Simulation summary

When C interstitial at the asymmetric Σ75 (3 4̄ 0)/(2 1̄1 10) grain boundary in fcc Ir (misorientation 52.2°) (site ranked 113 of 160 from the most stable by a learned potential, 0.9 solute atoms per nm²) is calculated with GGA-PBEsol (remark: not checked against measurements), the segregation energy from its most stable site in bulk Ir (negative if bound) is -0.28 eV.